Simulation summary

Task: estimate the r2SCAN result for Sn impurity at the Σ9 (114)[1-10] symmetric tilt grain boundary in body-centered cubic Mo (site of lowest segregation energy, one solute atom per 0.84 nm²).
Answer: nearest Mo neighbour distance from the Sn solute 2.80 angstrom, Bader partial charge of the Sn impurity atom -0.05 e and V_Vor(Sn solute) 20.3 Å^3

Q: What does r2SCAN give for Sn at the Mo(110)/TiN(001) coincidence interface (site of lowest segregation energy, one solute atom per 0.84 nm², near-coincidence match of 12:10 surface cells, in-plane rotation 26.2°, misfit accommodated by straining TiN -1.9% and -4.1%) (remark: an idealized interface, with no sites tried inside the TiN)?
A: The nearest Mo neighbour distance from the Sn solute is 2.78 angstrom, the Bader partial charge of the Sn impurity atom is -0.14 e and the V_Vor(Sn solute) is 18.5 Å^3.